ωB97X-D3(BJ) predicts that the NbH3F2···AlH2F product complex formed by gas-phase ligand exchange between NbH2F3 and AlH3 (singlet) has a Nb-F distance (bond that the reaction breaks) of 2.21 Å, a Nb-F Mayer bond order (bond that the reaction breaks) of 0.26, a Al-H distance (bond that the reaction breaks) of 4.44 Å, a Al-H Mayer bond order (bond that the reaction breaks) of 0.00, a Nb-H distance (bond that the reaction forms) of 1.71 Å and a Nb-H Mayer bond order (bond that the reaction forms) of 0.93.